Simulation summary

We ran r2SCAN on cubic Al1 Co3 Mo4 Nb8 (Pm-3m) and found that its density of electronic states g(E) within roughly 0.4 eV on either side of the Fermi level is 0.674 states/eV per atom, its electron spin polarization in an energy window around EF is 19.91 % and its maximum local spin moment is 1.491 μ_B.

We ran rev-vdW-DF2 on trigonal Hf1 S4 Se6 Sn4 (P3m1) and found that its electron effective mass m* is 0.43 m0.

When Hg3SeTe2 (I-4m2) (at 4 GPa) is calculated with Stillinger-Weber (force field) (remark: without LO-TO splitting), the highest-frequency Γ mode without LO–TO splitting is 219 cm-1.

We ran PBEsol+DMFT on tetragonal Co2 Fe1 Rh1 (P4/mmm) and found that its maximum dynamically screened moment of a d shell in the paramagnetic state is 2.290 μ_B and its largest instantaneous d-shell magnetic moment is 2.651 μ_B.

When orthorhombic ordered YSc0.5Al0.5N2 (Pmmm) is calculated with HSE06, the calculated Eg (direct) is 1.468 eV.

We ran SCAN+rVV10 on tetragonal Ag1 Al1 Si1 Te4 (I-4) (+1.6% uniaxial strain along [001]) and found that its average volume per atom is 30 Å³/atom.

We ran PET-MAD-S 1.6 (machine-learned potential) on monoclinic Ge6 Se5 Te1 (C2/m) (-1.5% uniaxial strain along [100]) and found that its average volume per atom is 24 Å³/atom.

We ran PBEsol on Ca2HgO3 (Immm) and found that its bulk modulus K is 118 GPa.